Calculated properties

r2SCAN+U gives CoV5(PO4)6 (space group P1) a 3d orbital population per Co atom (occupied states) of 7.1, an occupied Co 3d band centre relative to the VBM of -2.82 eV, a 3d orbital population per V atom (occupied states) of 3.0, an occupied V 3d band centre relative to the VBM of -3.03 eV, a 3p orbital population per P atom (occupied states) of 1.0 and an occupied P 3p band centre relative to the VBM of -6.98 eV. r2SCAN meta-GGA gives GaMoO4F (space group P4/nmm) a 2p orbital population per O atom (occupied states) of 4.7, an occupied O 2p band centre relative to the VBM of -2.34 eV, a 2p orbital population per F atom (occupied states) of 5.6 and an occupied F 2p band centre relative to the VBM of -2.88 eV. r2SCAN meta-GGA predicts that intermetallic Pd2AuSn2 (space group P3m1) has a 4d orbital population per Pd atom (occupied states) of 9.4, a DOS-weighted average of E − E_F over occupied Pd 4d states of -3.43 eV, a 5d orbital population per Au atom (occupied states) of 9.7, a DOS-weighted average of E − E_F over occupied Au 5d states of -4.54 eV, a 5s orbital population per Sn atom (occupied states) of 1.5 and a DOS-weighted average of E − E_F over occupied Sn 5s states of -7.54 eV. r2SCAN+rVV10 gives calcium lanthanum telluride (CaLaTe2) (space group P4/mmm) a 5d orbital population per La atom (occupied states) of 2.3, a 4f orbital population per La atom (occupied states) of 0.2, a DOS-weighted average of E − E_F over occupied La 4f states of -2.37 eV, a 5s orbital population per Te atom (occupied states) of 1.7, a DOS-weighted average of E − E_F over occupied Te 5s states of -12.30 eV and a 5p orbital population per Te atom (occupied states) of 4.8. r2SCAN meta-GGA predicts that strontium copper gallium silicide (SrCu2GaSi) (space group Imm2) has a 3d orbital population per Cu atom (occupied states) of 9.8, a DOS-weighted average of E − E_F over occupied Cu 3d states of -3.15 eV, a 4s orbital population per Ga atom (occupied states) of 1.3, a DOS-weighted average of E − E_F over occupied Ga 4s states of -6.53 eV, a 4p orbital population per Ga atom (occupied states) of 2.6 and a DOS-weighted average of E − E_F over occupied Ga 4p states of -3.14 eV. r2SCAN meta-GGA gives intermetallic Hf6Al7 (space group R-3m) a 5d orbital population per Hf atom (occupied states) of 3.1, a DOS-weighted average of E − E_F over occupied Hf 5d states of -1.73 eV, a 3p orbital population per Al atom (occupied states) of 2.3 and a DOS-weighted average of E − E_F over occupied Al 3p states of -3.58 eV. r2SCAN meta-GGA gives Sc7C2Cl10 (space group C2/m) a 3d orbital population per Sc atom (occupied states) of 1.6, a DOS-weighted average of E − E_F over occupied Sc 3d states of -3.59 eV, a 2p orbital population per C atom (occupied states) of 3.5, a DOS-weighted average of E − E_F over occupied C 2p states of -2.77 eV, a 3p orbital population per Cl atom (occupied states) of 5.4 and a DOS-weighted average of E − E_F over occupied Cl 3p states of -5.83 eV. r2SCAN+rVV10 predicts that barium uranium hafnium sulfide (BaUHfS6) (space group P-31c) has a 5p orbital population per Ba atom (occupied states) of 6.0, an occupied Ba 5p band centre relative to the VBM of -12.02 eV, a 6d orbital population per U atom (occupied states) of 2.9, a 5f orbital population per U atom (occupied states) of 2.8, an occupied U 5f band centre relative to the VBM of -1.02 eV and a 5d orbital population per Hf atom (occupied states) of 2.6. r2SCAN meta-GGA predicts that intermetallic Cu7Ga (space group Fm-3m) has a 3d orbital population per Cu atom (occupied states) of 9.8, a DOS-weighted average of E − E_F over occupied Cu 3d states of -3.17 eV, a 4s orbital population per Ga atom (occupied states) of 1.4, a DOS-weighted average of E − E_F over occupied Ga 4s states of -7.33 eV, a 4p orbital population per Ga atom (occupied states) of 2.9 and a DOS-weighted average of E − E_F over occupied Ga 4p states of -4.28 eV. r2SCAN meta-GGA gives Sc6P2Te3S (space group C2/m) a 3d orbital population per Sc atom (occupied states) of 1.9, a DOS-weighted average of E − E_F over occupied Sc 3d states of -2.94 eV, a 3p orbital population per P atom (occupied states) of 4.1, a DOS-weighted average of E − E_F over occupied P 3p states of -3.61 eV, a 5s orbital population per Te atom (occupied states) of 1.7 and a DOS-weighted average of E − E_F over occupied Te 5s states of -12.30 eV. r2SCAN meta-GGA predicts that In2MoO6 (space group P42/mnm) has a 5s orbital population per In atom (occupied states) of 0.5, an occupied In 5s band centre relative to the VBM of -5.23 eV, a 5p orbital population per In atom (occupied states) of 0.6, an occupied In 5p band centre relative to the VBM of -3.59 eV, a 4d orbital population per Mo atom (occupied states) of 3.2 and an occupied Mo 4d band centre relative to the VBM of -4.44 eV. r2SCAN+rVV10 predicts that Cs2CdBr3Cl (space group Immm) has a 3p orbital population per Cl atom (occupied states) of 5.7 and an occupied Cl 3p band centre relative to the VBM of -1.47 eV. r2SCAN meta-GGA predicts that intermetallic Pt8Sn (space group I4/mmm) has a 5d orbital population per Pt atom (occupied states) of 9.0, a DOS-weighted average of E − E_F over occupied Pt 5d states of -3.33 eV, a 5s orbital population per Sn atom (occupied states) of 1.3, a DOS-weighted average of E − E_F over occupied Sn 5s states of -9.07 eV, a 5p orbital population per Sn atom (occupied states) of 2.6 and a DOS-weighted average of E − E_F over occupied Sn 5p states of -5.33 eV. r2SCAN+rVV10 gives Ba6In2NF (space group Fm-3m) a 5p orbital population per Ba atom (occupied states) of 6.0, a DOS-weighted average of E − E_F over occupied Ba 5p states of -14.05 eV, a 5s orbital population per In atom (occupied states) of 1.6, a DOS-weighted average of E − E_F over occupied In 5s states of -4.71 eV, a 5p orbital population per In atom (occupied states) of 3.3 and a DOS-weighted average of E − E_F over occupied In 5p states of -0.61 eV. r2SCAN+rVV10 gives rubidium thallium cadmium bromide (RbTlCdBr6) (space group P312) a 4p orbital population per Rb atom (occupied states) of 6.0, an occupied Rb 4p band centre relative to the VBM of -8.90 eV, a 6s orbital population per Tl atom (occupied states) of 1.1, an occupied Tl 6s band centre relative to the VBM of -5.36 eV, a 6p orbital population per Tl atom (occupied states) of 1.4 and a 4d orbital population per Cd atom (occupied states) of 10. r2SCAN meta-GGA gives intermetallic YHfCo4 (space group F-43m) a 4d orbital population per Y atom (occupied states) of 2.5, a DOS-weighted average of E − E_F over occupied Y 4d states of -2.67 eV, a 5d orbital population per Hf atom (occupied states) of 3.0, a DOS-weighted average of E − E_F over occupied Hf 5d states of -2.50 eV, a 3d orbital population per Co atom (occupied states) of 7.8 and a DOS-weighted average of E − E_F over occupied Co 3d states of -2.27 eV.